First-principles data

low-density amorphous structure of InGaZnO4 at 5.24 grams per cubic centimetre, O atom (bonded to 1 In, 1 Ga and 1 Zn; 2.96 Å from the defect) at an O vacancy holding one H (charge -1; as H on metal; the missing O was bonded to 1 In and 2 Zn; nearest metals Zn at 1.9 Å, In at 2.4 Å, Zn at 2.8 Å, Ga at 3.2 Å and Ga at 3.4 Å) by HSE06 on r2SCAN geometries (remark: such values missed their lab check; a learned potential made the glass; metals trap two of the electrons, and in HSE06 such forms are almost never as stable as charge +1) => nuclear quadrupole coupling constant C_Q of ¹⁷O 4.50 MHz